PtPdCaGe2 (100) surface [I-4m2, tetragonal], 6.4 Å film by optB88-vdW → density of states within about 0.2 eV of the Fermi level 0.423 states/eV per atom
Zr3Pd4 [R-3], Ni substituting for Pd (site 2 of 3), 1 in 16 by r2SCAN+rVV10 → substitution energy 0.99 eV
RuSc6P2 [P31m, trigonal], neutral antisite ruthenium on the phosphorus sublattice, 27-atom cell, from the pure elements by r²SCAN → defect formation energy 2.36 eV
BSe [R-3m], sheet, 2 layers by HSE06+D3(BJ) → calculated smallest direct gap 3.972 eV
Mo6Ti (100) surface [Fmmm, orthorhombic], 6.3 Å film by r²SCAN → mean distance to the nearest neighbour 2.542 Å, distance between the film's outermost nuclei 5.037 Å, shortest distance between two atoms 2.459 Å
Ge3Pb5 [Fmm2, orthorhombic] by HSE → calculated band gap 0.00 eV
PdAl2 [Fm-3m] by HISS → density of states within about 0.4 eV of the Fermi level 0.314 states/eV per atom
Ni5Pd4Fe4, thin (100)-oriented layer, about 9 Å thick (on the ordered crystal's own axes) by HSE → net moment 1.42 μB/atom